DFT results

LDA run on rutile-structured TiO2 with Ti-site co-substitution of 2 Y and 1 W per 16-f.u. supercell, most stable configuration found, cell and ions fully relaxed, P1 symmetry, ideal rutile axes (a ≤ b) (remark: not checked against measurements; the rutile cell can't hold a distortion that may lower it) finished: lattice constant a = 4.583 angstrom, b lattice parameter = 4.613 angstrom, unit-cell dimension c = 3.007 angstrom, cell volume divided by the number of formula units = 31.78 Å³, max(abs(α − 90°), abs(β − 90°), abs(γ − 90°)) = 0.8 deg
r2SCAN run on zinc-blende indium(III) phosphide (F-43m), Mo_In, lowest formation energy configuration for each q (remark: the spin is unsure) finished: (+/0) defect level above the top of the valence band = 0.88 eV, pressure dependence of the (+1/0) level above E_V, d(E_T − E_V)/dP = -17 meV/GPa, ∂(E_CBM − ε(+1/0))/∂P = 103 meV/GPa
DD-RSH-CAM run on ZnMgO2 (Pmc2_1), Bi_Zn, ordered alloy (remark: spin-orbit coupling matters here, and is left out; the host's gap may be too wide) finished: (3+/2+) defect level above the top of the valence band = 1.74 eV, (3+/2+) defect level below the bottom of the conduction band = 3.99 eV, (2+/+) defect level above the top of the valence band = 2.13 eV, (2+/+) defect level below the bottom of the conduction band = 3.60 eV
r2SCAN ΔSCF on r2SCAN+rVV10 geometries run on bare Al(111), surface Al atom (bonded to 8 Al, and to Co of the adsorbate; 0.2 Å above the adsorbate-free surface's top heavy atom) beside the adsorbed product of the step CoCp2 → Co(C5H5)* + C5H5*, coverage 0.91 per nm² (remark: its lab check passed, but had no case like this; the product may have lower forms) finished: Al 2p3/2 BE (vs. E_F, one-point calibration to experiment) = 72.83 eV, Al 2p3/2 core-level shift with respect to the substrate line = 0.18 eV, ΔBE_initial(Al 2p3/2) vs. substrate peak = 0.27 eV, Al 2p3/2 final-state shift vs. the substrate line = -0.09 eV
RPBE//r2SCAN+rVV10 run on bromine-modified Y2O3(111) (bixbyite, bare starting surface, 4.6 substitutions/nm², each replacing one O with 2 Br), removal of one surface atom as YBr3(g), cell area 1.94 nm² (remark: not checked against measurements; a rebuilt layer, which a real surface needn't reach; an upper bound) finished: energy required for removal at the least strongly held site found, any ligands being taken from the surface = 0.70 eV
r2SCAN+rVV10 run on parallel bilayer of CdI2-type PbCl2 with its upper layer shifted 5/12 of the cell's long diagonal from AbC CaB stacking, bottom-up stacking notation with anions in capitals, the AbC AbC registry lies at 1/3 (remark: not checked against measurements) finished: interlayer sliding energy measured from the AbC AbC registry = 11.14 meV per unit cell, vertical distance between the nearest atomic planes of adjacent layers = 2.863 angstrom
r2SCAN ΔSCF on r2SCAN+rVV10 geometries run on a-Al2O3 with OH coverage of 7.2 nm⁻², C atom (bonded to H and 2 C; one of 3 alike) of intact adsorbed pyridine, coverage 0.90 × 10¹⁴ cm⁻² (remark: not checked against measurements; one small patch, and a learned potential made the glass; the surface is metastable, as it has a lower form) finished: C 1s core-level shift relative to C bonded to H and 2 C in gas-phase pyridine, averaged over 3 such atoms = 0.22 eV, initial-state part of the C 1s shift (relative to C bonded to H and 2 C in gaseous pyridine, a mean over 3 such atoms) = 1.07 eV, final-state (screening) part of the C 1s shift (relative to C bonded to H and 2 C in gaseous pyridine, a mean over 3 such atoms) = -0.85 eV
ωB97X-D3(BJ) run on gas-phase reaction Hf(CH3)2Cp2 + HOSiH2OSiH2OH → Hf(OSiH2OSiH2OH)(CH3)2Cp + CpH, path: direct proton transfer from the second OH; second reactant: a molecular model of a pair of neighbouring silanols; surface modeled: silica finished: singlet TS entropy with respect to the isolated reactants (step 1 of 2, 298 K, 1 bar) = -224.3 J/(mol K), zero-point correction to the barrier measured from the separated reactants for step 1 of 2 on the singlet pathway = -6.9 kJ/mol
RPBE run on a single Fe adatom on Pt(111) (remark: the same calculation in r2SCAN+rVV10 missed its lab check on barriers) finished: lowest hopping diffusion barrier = 0.204 eV
r2SCAN with semicore states run on amorphous In-Zn oxide (In:Zn = 1:5), O atom (bonded to 1 In and 2 Zn at 1.91 to 2.02 Å), defect-free, quenched sample 6 (remark: such values missed their lab check; a learned potential made the glass) finished: ¹⁷O QCC (C_Q) = 4.53 MHz
r2SCAN+rVV10 run on single zinc adatom on a bare ZrN(100) surface (remark: this method missed its lab check on metal adatoms; the program warned about an electronic state) finished: ΔE_ads from the free atom (negative = exothermic) = -0.910 eV
r2SCAN+rVV10 on r2SCAN geometries run on m-ZrO2(-111) surface, modified from bare by replacing O with 2 F (0.8 nm⁻²), recoil ejection of ZrF from the surface, outward normal kick, whole ZrF moiety with shared ligands, anchored by 5 Zr-O, 1 Zr-F and 1 F-Zr bonds, Zr 1.15 Å below the highest atom, 1.33 nm² cell, 0 K (remark: not checked against measurements) finished: E_removal (neutral ZrF to infinite separation, unrelaxed) = 21.27 eV
ωB97M-V//ωB97X-D3(BJ) run on reactant-side complex in the gas-phase protolytic ligand exchange WBr5 + (CH3)3CNH2 → W((CH3)3CNH)Br4 + HBr, multiplicity = 2 (remark: not checked against measurements; strong spin-orbit coupling is left out) finished: relative enthalpy at 298 K (vs. separated reactants) = -120.5 kJ/mol
PBEsol run on Ti diffusion along the Σ7 (0001) twist grain boundary in hcp Ru (remark: the same calculation in r2SCAN missed its lab check) finished: energy difference between substitutional Ti and the most stable state of Ti there = 0.00 eV, relative stability of the Ti_Ru–V_Ru pair (energy above the most stable Ti state there) = 1.47 eV
r2SCAN run on amorphous In-Ga-Zn oxide (In:Ga:Zn = 1:4:1), Ga atom (bonded to 4 O; 3.57 Å from the defect) at interstitial H (charge +1; as a hydroxyl; nearest metals Ga at 2.3 Å, In at 2.8 Å, Ga at 3.0 Å, Zn at 3.1 Å and Ga at 3.2 Å) (remark: such values missed their lab check; a learned potential made the glass; includes a lasting rearrangement of the glass) finished: ⁷¹Ga C_Q = 16.8 MHz, η_Q = 0.65
rev-vdW-DF2 run on CN adsorbed on Al/Co-terminated CoAl(110) precovered with 6.6 AlCl per nm², 0.91 nm² cell (remark: this method missed its lab check on clean surfaces; an adsorbed state may be short-lived) finished: ΔE_form with CH4, NH3 and H2 gases as the energy reference = 1.88 eV, ΔE_ads relative to the clean surface (positive = weaker adsorption) = 0.25 eV
one-shot HSE06 on r2SCAN+rVV10 orbitals and geometries run on a free-standing (001) film of 6 cation layers cut from monoclinic (P21/c) HfO2, 2×1 cell, bare, doped with 1 Nb for Hf and 1 N for O per 53 Å² cell, dopants in the outermost cation layer (remark: the same calculation in r2SCAN+rVV10 missed its lab check) finished: segregation energy from the film center, negative if favorable = -0.861 eV per Nb
PBEsol ΔSCF on r2SCAN+rVV10 geometries run on α-cristobalite SiO2(101) with 4.9 single silanols per nm², Ni atom (in HNiS; bonded to S, and to 2 O of the surface) of the adsorbed product of the step O-Ni(C5H5)* + H2S → O-Ni(SH)* + CpH (earlier: NiCp2 binds at O-H and loses Cp as CpH), coverage 0.61 per nm² (remark: not checked against measurements; the product may have lower forms; less sure, as electrons probably drifted into a level that the hole pulls down; about the mean of a spin-split line; functionals disagree widely; less sure for a transition metal in a compound) finished: Ni 2p3/2 chemical shift referenced to the nickel atom bonded to 4 C in the free Ni(CO)4 molecule = -1.39 eV
r2SCAN+rVV10 run on fluorinated wurtzite ZnO(10-10) slab, 11.9 F per nm², C atom (bonded to 3 H and C) of intact adsorbed EtOH, coverage 0.75 × 10¹⁴ cm⁻² (remark: the surface is metastable, as it has a lower form) finished: bond length d(C-H) = 1.09 angstrom, length of the C–C bond = 1.51 angstrom, height above the topmost non-hydrogen atom of the adsorbate-free surface = 1.9 angstrom
r2SCAN+rVV10 run on the 180° domain wall on (100) in polar orthorhombic (Pca21) HfO2, with the tetragonal pattern kept and the polar layers shifted by half a cell, strained across the polar axis by 0% along a and -1.5% along b (remark: not checked against measurements; the functionals may have ended in unlike forms of the wall) finished: areal energy density of the domain wall = 525 mJ/m²
harmonic transition-state theory on rev-vdW-DF2 run on reaction Al(C2H5)2(Cp)* → Al(C2H5)2* + (Cp)* on Al-terminated NiAl(100) (remark: this method missed its lab check on barriers; no saddle was found on the path) finished: log10(k_rev/s⁻¹) at 300 °C, per site at unit coverages = 5.9, log10 of the reaction probability per gas-surface collision at 300 °C = 0.0
PBEsol run on Ruddlesden-Popper Sr5Ti4O13 with 1 Al and 1 Nb substituting for Ti per 2 formula units, minimum-energy configuration among those examined, symmetry C2, at zero applied stress (remark: not checked against measurements) finished: lowest non-acoustic phonon frequency at the gamma point (44-atom cell, LO-TO splitting omitted) = 30 1/cm, highest optic-mode wavenumber at the Brillouin-zone centre (cell of 44 atoms, LO–TO splitting omitted) = 829 1/cm
PBEsol (partly with r2SCAN force constants) + T-matrix and Boltzmann transport run on indium gallium zinc oxide (R3m), Ca_Ga, ordered host, 1×10²⁰ defects per cm³ in charge state -1, excluding free-carrier scattering (remark: the same calculation in r2SCAN missed its lab check on dopants that give free carriers; the defect's scattering is probably a little low; the real, disordered material conducts heat much less well) finished: mean phonon-defect scattering rate τ⁻¹ at 2 THz from the force-constant perturbation V_K alone = 11 ns⁻¹
DD-PBE0 on HSE06 geometries run on diamond cubic silicon, Sn_Si–Au_Si center, charge 0, spin 1/2, about Cs symmetry, nucleus: Si with 4 Si at 2.36 to 2.37 Å, 3.82 Å from the atom with the most spin, mean of 2 alike (remark: the isotropic part lacks core polarization) finished: A_iso(²⁹Si) = -10.8 MHz, anisotropic HF interaction constant b for ²⁹Si (defined by A∥ = a + 2b) = -2.49 MHz